DFT results

* amorphous oxide with a metal composition of In:Ga:Zn = 10:1:1, O atom (bonded to 3 In and 1 Ga; 2.46 Å from the defect) at an O vacancy holding two H (charge +2; as one H on metal and a hydroxyl; the missing O was bonded to 2 In and 1 Ga; nearest metals Ga at 1.8 Å, In at 2.0 Å, In at 2.3 Å, In at 3.2 Å and In at 3.5 Å): r2SCAN (remark: not checked against measurements; a learned potential made the glass; without the cell's charged background, about 0.2 eV higher per unit of positive charge; with the core hole its sign may differ) initial-state O 1s core-level binding energy shift relative to the O average in the defect-free film 0.34 eV, defect-induced initial-state shift in the O 1s binding energy of the same atom 0.20 eV
* a-In-Ga-O (cation ratio In:Ga = 1:5), O atom (bonded to 3 Ga; 2.93 Å from the defect) at an O vacancy (charge 0; the missing O was bonded to 3 Ga; nearest metals Ga at 1.5 Å, Ga at 2.0 Å, Ga at 2.1 Å, In at 3.5 Å and Ga at 3.7 Å): r2SCAN (remark: not checked against measurements; a learned potential made the glass; with the core hole its sign may differ) initial-state O 1s core-level binding energy shift relative to the O average in the defect-free film 0.15 eV, defect-induced initial-state shift in the O 1s binding energy of the same atom 0.07 eV
* a-Ga-Zn-O (cation ratio Ga:Zn = 2:1), O atom (bonded to 2 Ga and 1 Zn; 2.69 Å from the defect) at an O vacancy holding one H (charge +1; as H on metal; the missing O was bonded to 3 Ga; nearest metals Ga at 1.6 Å, Ga at 2.2 Å, Ga at 2.7 Å, Zn at 3.2 Å and Ga at 3.5 Å): r2SCAN (remark: not checked against measurements; a learned potential made the glass; without the cell's charged background, about 0.2 eV higher per unit of positive charge; with the core hole its sign may differ) initial-state O 1s core-level binding energy shift relative to the O average in the defect-free film 0.06 eV, defect-induced initial-state shift in the O 1s binding energy of the same atom -0.04 eV
* amorphous oxide with a metal composition of In:Ga:Zn = 1:3:6, O atom (bonded to 2 Ga and 1 Zn; to 2 Ga and 2 Zn without the defect; 3.09 Å from the defect) at interstitial H (charge -1; as H on metal; nearest metals Zn at 1.6 Å, Zn at 1.8 Å, Ga at 2.5 Å, Zn at 3.1 Å and Zn at 3.3 Å): r2SCAN (remark: not checked against measurements; a learned potential made the glass; usually not the lowest form at this charge; without the cell's charged background, about 0.2 eV higher per unit of positive charge; with the core hole its sign may differ) initial-state O 1s core-level binding energy shift relative to the O average in the defect-free film -0.09 eV, defect-induced initial-state shift in the O 1s binding energy of the same atom -0.12 eV
* a-Ga-Zn-O (cation ratio Ga:Zn = 5:1), O atom (bonded to 3 Ga; 3.42 Å from the defect) at an O vacancy (charge +2; the missing O was bonded to 2 Ga and 1 Zn; nearest metals Ga at 2.0 Å, Ga at 2.1 Å, Zn at 2.5 Å, Ga at 3.6 Å and Zn at 3.7 Å): r2SCAN (remark: not checked against measurements; a learned potential made the glass; without the cell's charged background, about 0.2 eV higher per unit of positive charge; with the core hole its sign may differ) initial-state O 1s core-level binding energy shift relative to the O average in the defect-free film 0.22 eV, defect-induced initial-state shift in the O 1s binding energy of the same atom 0.33 eV
* a-In-Ga-O (cation ratio In:Ga = 1:2), O atom (bonded to 1 In and 2 Ga; 3.44 Å from the defect) at interstitial H (charge -1; as a hydroxyl; nearest metals Ga at 2.5 Å, Ga at 2.5 Å, Ga at 2.5 Å, Ga at 2.6 Å and In at 2.8 Å): r2SCAN (remark: not checked against measurements; a learned potential made the glass; metals trap two of the electrons, and in HSE06 such forms are almost never as stable as charge +1; includes a lasting rearrangement of the glass; without the cell's charged background, about 0.2 eV higher per unit of positive charge; with the core hole its sign may differ) initial-state O 1s core-level binding energy shift relative to the O average in the defect-free film -0.24 eV, defect-induced initial-state shift in the O 1s binding energy of the same atom -0.19 eV
* amorphous oxide with a metal composition of In:Ga:Zn = 2:3:1, O atom (bonded to 1 In and 2 Ga; 3.53 Å from the defect) at interstitial H (charge +1; as a hydroxyl; nearest metals Ga at 2.4 Å, Ga at 2.7 Å, Ga at 2.7 Å, Ga at 3.4 Å and In at 3.5 Å): r2SCAN (remark: not checked against measurements; a learned potential made the glass; without the cell's charged background, about 0.2 eV higher per unit of positive charge; with the core hole its sign may differ) initial-state O 1s core-level binding energy shift relative to the O average in the defect-free film 0.47 eV, defect-induced initial-state shift in the O 1s binding energy of the same atom 0.13 eV
* a-In-Ga-O (cation ratio In:Ga = 3:1), O atom (bonded to 3 In and 1 Ga; 3.71 Å from the defect) at interstitial H (charge -1; as a hydroxyl; nearest metals In at 2.6 Å, In at 2.6 Å, In at 3.0 Å, In at 3.0 Å and Ga at 3.2 Å): r2SCAN (remark: not checked against measurements; a learned potential made the glass; it may ionize in a larger cell; metals trap two of the electrons, and in HSE06 such forms are almost never as stable as charge +1; includes a lasting rearrangement of the glass; without the cell's charged background, about 0.2 eV higher per unit of positive charge; with the core hole its sign may differ) initial-state O 1s core-level binding energy shift relative to the O average in the defect-free film 0.43 eV, defect-induced initial-state shift in the O 1s binding energy of the same atom 0.06 eV
* amorphous Ga-Zn oxide (Ga:Zn = 1:1), O atom (bonded to 2 Ga and 1 Zn; to 2 Ga and 2 Zn without the defect; 3.60 Å from the defect) at interstitial H (charge +1; as a hydroxyl; nearest metals Zn at 2.4 Å, Zn at 2.4 Å, Zn at 2.6 Å, Ga at 2.7 Å and Zn at 2.7 Å): r2SCAN (remark: not checked against measurements; a learned potential made the glass; includes a lasting rearrangement of the glass; without the cell's charged background, about 0.2 eV higher per unit of positive charge; with the core hole its sign may differ) initial-state O 1s core-level binding energy shift relative to the O average in the defect-free film -0.22 eV, defect-induced initial-state shift in the O 1s binding energy of the same atom -0.24 eV
* a-In-Ga-O (cation ratio In:Ga = 2:1), O atom (bonded to 2 In and 1 Ga; to 2 In and 2 Ga without the defect; 3.94 Å from the defect) at an O vacancy with one H 4.3 Å away (charge -1; as H on metal; the missing O was bonded to 2 In and 1 Ga; the metals nearest to the vacant site are In at 1.8 Å, In at 2.0 Å, In at 2.2 Å, In at 2.3 Å and In at 3.8 Å): r2SCAN (remark: not checked against measurements; a learned potential made the glass; it may ionize in a larger cell; metals trap two of the electrons, and in HSE06 such forms are almost never as stable as charge +1; without the cell's charged background, about 0.2 eV higher per unit of positive charge; with the core hole its sign may differ) initial-state O 1s core-level binding energy shift relative to the O average in the defect-free film 0.03 eV, defect-induced initial-state shift in the O 1s binding energy of the same atom -0.18 eV
* amorphous oxide with a metal composition of In:Ga:Zn = 3:2:1, O atom (bonded to 3 Ga and 1 Zn; 2.68 Å from the defect) at interstitial H (charge -1; as H on metal; nearest metals In at 1.8 Å, Ga at 2.0 Å, Zn at 2.0 Å, Ga at 2.8 Å and Ga at 3.1 Å): r2SCAN (remark: not checked against measurements; a learned potential made the glass; usually not the lowest form at this charge; without the cell's charged background, about 0.2 eV higher per unit of positive charge; with the core hole its sign may differ) initial-state O 1s core-level binding energy shift relative to the O average in the defect-free film 0.80 eV, defect-induced initial-state shift in the O 1s binding energy of the same atom 0.36 eV
* a-In-Zn-O (cation ratio In:Zn = 2:1), O atom (bonded to 1 In and 2 Zn; 2.88 Å from the defect) at an O vacancy holding two H (charge 0; as two H on metals; the missing O was bonded to 4 In; nearest metals In at 2.1 Å, In at 2.3 Å, In at 2.4 Å, In at 2.8 Å and Zn at 3.7 Å): r2SCAN (remark: not checked against measurements; a learned potential made the glass; with the core hole its sign may differ) initial-state O 1s core-level binding energy shift relative to the O average in the defect-free film -0.33 eV, defect-induced initial-state shift in the O 1s binding energy of the same atom -0.03 eV